When the reaction [CH2O3S]H* + RuO4 → [CH2O3S]ORuO2(OH)* at a full inhibitor layer of methanesulfonic acid (bound by MeSO3H → CH3SO3* + ½ H2; 5.6 per nm²) on pristine (100) surface of TiN (A = 1.78 nm² per cell) is calculated with r²SCAN+rVV10 (remark: not checked against measurements), the reaction energy (from the separated reactants to the adsorbed products) is -0.96 eV.

When the reaction OH* + OctSH → C8H17S* + H2O (OctSH = 1-octanethiol) on amorphous HfO2 with 6.7 OH per 100 Å² of surface (cell footprint 2.39 nm², gas pressure set to 10 Pa) is calculated with transition-state theory on ωB97M-V//r²SCAN+rVV10 (remark: not checked against measurements; one patch of a glass that a learned potential made), the Arrhenius activation energy of desorption of the gaseous product (250 °C) is 0.84 eV and the log10 of the rate constant of desorption of the gaseous product in s⁻¹ (250 °C) is 8.6.

When the reaction [C6H5N]H* + Zr(NMe2)4 → [C6H5N]Zr(NMe2)3* + HNMe2 (Zr(NMe2)4 = tetrakis(dimethylamido)zirconium) at a full inhibitor layer of aniline (bound by aniline → C6H6N* + ½ H2; 2.7 per nm²) on W (110), bare (cell footprint 1.48 nm², gas pressure set to 10 Pa) is calculated with transition-state theory on rev-vdW-DF2//r²SCAN+rVV10 (remark: not checked against measurements; with estimated vibrations), the log10 of the net rate per site in s⁻¹, ignoring competing reactions (150 °C) is -8.0, the log10 of the net rate per site in s⁻¹, ignoring competing reactions (250 °C) is -7.8 and the log10 of the net rate per site in s⁻¹, ignoring competing reactions (350 °C) is -7.7.

We ran transition-state theory on ωB97M-V//r²SCAN+rVV10 on bis(ethylcyclopentadienyl)ruthenium adsorbed on a full inhibitor layer of (3-aminopropyl)triethoxysilane (bound by APTES → SiC9H22NO3* + H*; 1.7 per nm²), less one molecule per cell, on amorphous Si3N4 with 4.3 NH2 and 4.3 NH per nm² (1.16 nm² cell, gas at 10 Pa) (remark: not checked against measurements; one patch of a glass that a learned potential made; the slab has a lower form; with estimated vibrations) and found that its log10 of the equilibrium fractional coverage by the intact molecule, ignoring reactions (250 °C) is -1.9.

When the reaction HfCl4 → HfCl3* + Cl* at a full inhibitor layer of (dimethylamino)trimethylsilane (bound by SiMe3(NMe2) → SiMe3(NMe2)*; 0.9 per nm²) on a-Al2O3 surface covered with fluorine at 7.2 atoms/nm² (cell footprint 1.11 nm², gas pressure set to 10 Pa) is calculated with transition-state theory on rev-vdW-DF2//r²SCAN+rVV10 (remark: not checked against measurements; from a constrained structure, not a true saddle; one patch of a glass that a learned potential made; the slab has a lower form; with estimated vibrations), the log10 of the rate constant of the reaction from the adsorbed state in s⁻¹ (250 °C) is 6.5.

We ran r²SCAN+rVV10 on the reaction HfCl4 → HfCl3* + Cl* at a full inhibitor layer of (dimethylamino)trimethylsilane (bound by SiMe3(NMe2) → SiC3H9* + C2H6N*; 0.7 per nm²) on SiO2 (amorphous, dried, strained exposed Si, 1.4 free OH/nm²) (A = 1.45 nm² per cell) (remark: one patch of a glass that a learned potential made; the slab has a lower form) and found that its Bader charge of the reacting Si atom at the transition state is 3.24 e, its Bader charge of the reacting O atom at the transition state is -1.55 e, its Bader charge of the reacting Hf atom at the transition state is 2.52 e and its Bader charge of the reacting Cl atom at the transition state is -0.70 e.

We ran transition-state theory on r²SCAN+rVV10 on the reaction MoF6 → MoF5* + F* on 1 ML H(fcc)/Ru(0001) (cell footprint 1.01 nm², gas pressure set to 10 Pa) (remark: this method missed its lab check on sticking probabilities; a structure isn't fully relaxed; another reaction may be faster; the saddle may be that of another motion) and found that its Arrhenius activation energy of the reaction from the adsorbed state (250 °C) is 1.42 eV, its log10 of the prefactor of the reaction from the adsorbed state in s⁻¹ (250 °C) is 13.2, its log10 of the rate constant of the reaction from the adsorbed state in s⁻¹ (250 °C) is -0.5 and its log10 of the forward rate per site in s⁻¹, ignoring the reverse reaction (250 °C) is -6.5.

When the reaction Ru(C6H6)(chd) → Ru(chd)* + C6H6* (Ru(C6H6)(chd) = (benzene)(1,3-cyclohexadiene)ruthenium) on Cu (111), bare (A = 0.88 nm² per cell) is calculated with r²SCAN+rVV10 (remark: not checked against measurements), the reaction energy (from the separated reactants to the adsorbed products) is -0.97 eV.